Simulation summary

compound  symmetry  case  functional  magnetization M [Bohr magnetons per atom]
tetragonal Eu4Bi2O  I4/mmm  -  HSE06  4.00
VTe2  P-3m1  -  LDA+SOC  0.32
cubic Ni6MnBi  Fm-3m  SL with (m, n) = (1, 1)  HISS  0.80
cubic YHoGa4  F-43m  SL with (m, n) = (1, 1)  BEEF-vdW  0.61